First-principles data

* BN (P-6m2), sheet, 4 layers: LDA (remark: doubtful) conduction band minimum below the vacuum level 2.15 eV; vs observed: BN (cubic, F-43m): electron affinity = -0.3 eV
* cubic boron monoarsenide (F-43m, cubic), (110) face, 16.9 Å thick film: PBE+D3(BJ) conduction band minimum below the vacuum level 4.77 eV